Computed values

Formula; Symmetry; System; Functional; Result; observed
Sn2GeC3Si4; Cm; -; MS2; density of electronic states g(E) within roughly 0.4 eV on either side of the Fermi level 0.188 states/eV per atom; -
h-MgO (10-10) surface; -; 18.3 Å film; rSCAN; E_vac − E_CBM 1.94 eV; MgO (Fm-3m): electron affinity = 1 eV
GaSc3N4 (1 0 0) surface; I4/mmm; 6.7 Å film; DFT-r2SCAN; E_surf 1.22 J m⁻²; -
Ti4PbSnBa2O12; Amm2; -; SevenNet-l3i5 (machine-learned potential); "Hill-averaged shear modulus GH 36.57 GPa; VRH Young's modulus 92.08 GPa; highest phonon frequency at q = 0 for the cell used in the calculation 794.1 cm^-1; mixing enthalpy with respect to I4mm BaPbTi2O6 and I4mm BaSnTi2O6 -2.972 meV atom⁻¹; Hill-averaged Poisson ratio 0.259; polycrystalline longitudinal sound velocity 4.511 km/s"; -
AlInBAs3; P3m1; -; DFT-PBE; "lattice parameter a 3.938 Å; c 9.900 Å; mass per unit volume 4.714 g/cm3; mean nearest-neighbor separation 2.330 Å; minimum distance between any two atoms 2.086 Å"; -
Al2GaP2As (0 1 0) surface; Imm2; 11.7 Å film; DFT-PBEsol; E_vac − E_CBM 4.38 eV; -
Al6AsP2Sb3; Cm; -; PBE+D3(BJ); "calculated maximum bandgap in the neighbourhood of the Fermi energy 0.359 eV; calculated energy gap between occupied and unoccupied states 0.359 eV"; -
3R-WS2; R3m; sheet, 4 layers; PBE+D3(BJ); energy of cleavage 0.58 J m⁻²; -